Task: estimate the PBEsol result for Lu1 O3 Y1 (space group R3̄).
Answer: effective mass of electrons 0.44 m_0

Task: estimate the PBEsol result for In3Se2 (space group R-3m).
Answer: cell volume per atom 26 Å3/atom

Task: estimate the PBEsol result for Pb substituting for In in CrVO4-type InPO4 (space group Cmcm) (1 in 8).
Answer: net spin magnetisation per cell 0.926 μB and max. atomic spin moment ms 0.183 μB

Task: estimate the r2SCAN+SOC result for a (101)-oriented surface of Ag4 Au5 Zn1 (space group P4/mmm) (11.4 Å film) (remark: doubtful: it includes the strain energy of another functional's geometry).
Answer: specific surface energy 1.1 J m⁻²

Task: estimate the PBEsol result for Sb substituting for Ge (next to 4 Pt) in Ti4Pt3NiGe4 (space group Amm2) (1 in 8).
Answer: computed maximum gap around the Fermi energy 0.700 eV and computed electronic gap between occupied and empty levels 0.000 eV

Q: What does PBEsol give for Ba2SiSe4 (space group P21/m)?
A: The cell volume per atom is 29 Å3/atom.

Q: What does r2SCAN give for Pb substituting for Na (site 1 of 2) in Cl6 K1 La1 Na2 (space group R3) (1 in 6)?
A: The a is 7.438 Å, the c-axis length is 18.85 Å, the average distance from the dopant site to its 6 nearest neighbors is 3.400 Å and the per-atom volume change ΔV/V0 is 2.397 %.

Task: estimate the PBEsol result for a (112̄0)-oriented surface of Ba1 Pt1 Zn1 (space group P6₃/mmc) (6.6 Å film).
Answer: DOS within ~0.2 eV of EF 0.425 states/eV per atom